First-principles data

Task: estimate the r2SCAN result for Sn7Fe3 [Im-3m].
Answer: rigidity modulus 27 GPa and E 69 GPa

Task: estimate the r2SCAN+rVV10 result for Ti4GeSi7 [P-1].
Answer: crystal density 4.45 g cm⁻³, signed distance to the hull of all other phases (positive above) 16 meV per atom, E_coh per atom 5.34 eV atom⁻¹ and density of states at the Fermi energy 0.23 per eV per atom

Task: estimate the r2SCANh result for ScGeTe3 [P21/m].
Answer: mean atomic volume 30.8 Å3/atom

Q: What does r2SCAN give for In3Hf2C4 [P63/mmc]?
A: The ΔH_f is 0.23 eV atom⁻¹.

Q: What does r2SCAN give for GaHo [Cmcm]?
A: The crystal density is 8.37 g cm⁻³, the signed distance to the hull of all other phases (positive above) is -43 meV per atom and the density of states at the Fermi energy is 0.54 per eV per atom.

Q: What does r2SCAN+rVV10 give for InCdAgS3 [Cm]?
A: The mean atomic volume is 24.5 Å3/atom.

Task: estimate the r2SCAN result for the (31-1) surface of Zr4N3 [C2/m] (remark: on (31−1), with the saddle 0.53 eV below the gas).
Answer: ΔE‡_diss from H2O(g) (r²SCAN) 0.00 eV

Q: What does r2SCAN+rVV10 give for Rb2OHBr [P21/m]?
A: The rigidity modulus is 8 GPa and the E is 21 GPa.